{"compound": "Fe5Co2B2", "space_group": "I41/amd", "method": "r²SCAN", "highest magnetic moment on any atom [μB]": 3.10, "μ_0M [T]": 2.15, "spin polarization ratio at the Fermi energy (absolute value) [%]": 29, "E(lowest non-FM order) − E(FM) [meV per magnetic atom]": 13}
{"compound": "NaSc26Bi13", "space_group": "I4/mmm", "method": "r2SCAN+rVV10", "remark": "the magnetic order is undecided", "highest magnetic moment on any atom [μB]": 0.70, "μ_0M [T]": 0.12, "spin polarization ratio at the Fermi energy (absolute value) [%]": 20, "E(lowest non-FM order) − E(FM) [meV per magnetic atom]": 0.0}
{"compound": "LaSc26Bi13", "space_group": "P4mm", "method": "r2SCAN+rVV10", "remark": "the magnetic order is undecided", "highest magnetic moment on any atom [μB]": 0.74, "μ_0M [T]": 0.05, "spin polarization ratio at the Fermi energy (absolute value) [%]": 4, "E(lowest non-FM order) − E(FM) [meV per magnetic atom]": -1}
{"compound": "B2 TiCo", "method": "r²SCAN", "highest magnetic moment on any atom [μB]": 1.40, "μ_0M [T]": 0.39, "spin polarization ratio at the Fermi energy (absolute value) [%]": 66, "E(lowest non-FM order) − E(FM) [meV per magnetic atom]": 84}